DFT results

PET-MAD-S 1.6 (machine-learned potential) gives the ordered Ta0.5Nb0.5As0.5P0.5(100) surface in Imm2, no. 44 (d_slab = 5.0 Å) a surface energy γ of 2.55 J m-2. DFT (LDA) gives the ordered AlP0.2As0.8(100) surface in I-4, no. 82 (d_slab = 8.9 Å) (remark: doubtful: it includes the strain energy of another functional's geometry) a surface energy γ of 1.51 J m-2. DFT-PBE predicts that the ordered Ga0.4Al0.6As(100) surface in I-4m2, no. 119 (d_slab = 6.1 Å) has a surface energy γ of 0.70 J m-2. DFT-r2SCAN predicts that the ordered CdS0.5Se0.5(11-20) surface in R-3m, no. 166 (d_slab = 5.9 Å) (remark: doubtful: it includes the strain energy of another functional's geometry) has a surface energy γ of 0.80 J m-2.